Computed values

1. interstitial C in a stack of monoclinic HfO2(010) between TiN(001) electrodes with 7.5 more O per nm², 0.7 Å from the electrode's outer plane at interface 1, 9.4×10¹³ per cm²: HSE06 hybrid DFT (remark: one site in one model; not checked against measurements) formation energy at the electrode's Fermi level (against graphite) 1.56 eV